First-principles data

[r2SCAN+rVV10] (XeF2)(IF5) (space group I4/m), (112) surface: ionization energy = 8.82 eV
[r2SCAN+rVV10] VMo2O8 (space group C2/m), (001) surface: ionization energy = 7.28 eV
[r2SCAN+rVV10] (100)-oriented tetragonal Mg4Sb2Te surface (space group I-42d): ionization energy = 4.66 eV
[r2SCAN+rVV10] SrGa2O(BO3)2 (space group R-3c), (01-18) surface: ionization energy = 6.64 eV